DFT results

Within r²SCAN, ThHfN2 [R-3m] is found to have a signed spin polarisation of the current (majority +, minority −) of 0.00 %, a minimum plasma frequency over all directions of 4.09 eV, a maximum directional plasma frequency ωp,max of 5.05 eV, a ρλ of 16.3 10⁻¹⁶ Ω m², a best-axis ρλ product of 14.9 10⁻¹⁶ Ω m² and a worst-axis ρλ product of 20.3 10⁻¹⁶ Ω m².

tetragonal MgZr4N5 (magnesium zirconium nitride) [I4/m] was studied in r²SCAN, where its signed spin polarisation of the current (majority +, minority −) equals 0.00 %, its minimum plasma frequency over all directions equals 4.86 eV, its maximum directional plasma frequency ωp,max equals 7.19 eV, its ρλ equals 13.1 10⁻¹⁶ Ω m², its best-axis ρλ product equals 8.5 10⁻¹⁶ Ω m² and its worst-axis ρλ product equals 18.0 10⁻¹⁶ Ω m².

rock-salt zirconium nitride [Fm-3m] was studied in r²SCAN, where its signed spin polarisation of the current (majority +, minority −) equals 0.00 %, its minimum plasma frequency over all directions equals 8.93 eV, its maximum directional plasma frequency ωp,max equals 8.93 eV, its ρλ equals 6.7 10⁻¹⁶ Ω m², its best-axis ρλ product equals 6.7 10⁻¹⁶ Ω m² and its worst-axis ρλ product equals 6.7 10⁻¹⁶ Ω m².

Within r²SCAN, orthorhombic Nb4AlC2 (niobium aluminum carbide) [Cmcm] is found to have a signed spin polarisation of the current (majority +, minority −) of 0.00 %, a minimum plasma frequency over all directions of 2.54 eV, a maximum directional plasma frequency ωp,max of 4.19 eV, a ρλ of 17.9 10⁻¹⁶ Ω m², a best-axis ρλ product of 11.4 10⁻¹⁶ Ω m² and a worst-axis ρλ product of 30.7 10⁻¹⁶ Ω m².

CrB-type HfAl [Cmcm] was studied in r²SCAN, where its signed spin polarisation of the current (majority +, minority −) equals 0.00 %, its minimum plasma frequency over all directions equals 3.60 eV, its maximum directional plasma frequency ωp,max equals 6.51 eV, its ρλ equals 12.7 10⁻¹⁶ Ω m², its best-axis ρλ product equals 7.1 10⁻¹⁶ Ω m² and its worst-axis ρλ product equals 21.1 10⁻¹⁶ Ω m².

trigonal SrAl2Ge2 (strontium aluminum germanide) [P-3m1] was studied in r²SCAN, where its signed spin polarisation of the current (majority +, minority −) equals 0.00 %, its minimum plasma frequency over all directions equals 0.48 eV, its maximum directional plasma frequency ωp,max equals 0.93 eV, its ρλ equals 272.6 10⁻¹⁶ Ω m², its best-axis ρλ product equals 213.2 10⁻¹⁶ Ω m² and its worst-axis ρλ product equals 615.1 10⁻¹⁶ Ω m².

Li2CuSn [Fm-3m] was studied in r²SCAN, where its signed spin polarisation of the current (majority +, minority −) equals 0.00 %, its minimum plasma frequency over all directions equals 7.51 eV, its maximum directional plasma frequency ωp,max equals 7.51 eV, its ρλ equals 9.5 10⁻¹⁶ Ω m², its best-axis ρλ product equals 9.5 10⁻¹⁶ Ω m² and its worst-axis ρλ product equals 9.5 10⁻¹⁶ Ω m².

C15 NaPt2 [Fd-3m] was studied in r²SCAN, where its signed spin polarisation of the current (majority +, minority −) equals 0.00 %, its minimum plasma frequency over all directions equals 5.59 eV, its maximum directional plasma frequency ωp,max equals 5.59 eV, its ρλ equals 13.0 10⁻¹⁶ Ω m², its best-axis ρλ product equals 13.0 10⁻¹⁶ Ω m² and its worst-axis ρλ product equals 13.0 10⁻¹⁶ Ω m².

Within r2SCAN+rVV10, Lu2NiSn2 [C2/m] is found to have a signed spin polarisation of the current (majority +, minority −) of 0.00 %, a √⟨v_F²⟩ of 3.36 10⁵ m/s, a minimum plasma frequency over all directions of 2.54 eV, a ρλ of 21.9 10⁻¹⁶ Ω m², a best-axis ρλ product of 19.2 10⁻¹⁶ Ω m² and a worst-axis ρλ product of 26.2 10⁻¹⁶ Ω m².

KBi2 [Fd-3m] was studied in r2SCAN+rVV10, where its signed spin polarisation of the current (majority +, minority −) equals 0.00 %, its √⟨v_F²⟩ equals 12.58 10⁵ m/s, its minimum plasma frequency over all directions equals 6.82 eV, its ρλ equals 13.9 10⁻¹⁶ Ω m², its best-axis ρλ product equals 13.9 10⁻¹⁶ Ω m² and its worst-axis ρλ product equals 13.9 10⁻¹⁶ Ω m².

Within r2SCAN+rVV10, Li2Pd [P6/mmm] is found to have a signed spin polarisation of the current (majority +, minority −) of 0.00 %, a √⟨v_F²⟩ of 9.20 10⁵ m/s, a minimum plasma frequency over all directions of 4.67 eV, a ρλ of 12.6 10⁻¹⁶ Ω m², a best-axis ρλ product of 7.2 10⁻¹⁶ Ω m² and a worst-axis ρλ product of 20.1 10⁻¹⁶ Ω m².

Within r²SCAN, tetragonal YZrSn intermetallic [P4/nmm] is found to have a signed spin polarisation of the current (majority +, minority −) of 3 %, a minimum plasma frequency over all directions of 1.42 eV, a maximum directional plasma frequency ωp,max of 3.06 eV, a ρλ of 25.8 10⁻¹⁶ Ω m², a best-axis ρλ product of 19.5 10⁻¹⁶ Ω m² and a worst-axis ρλ product of 72.4 10⁻¹⁶ Ω m².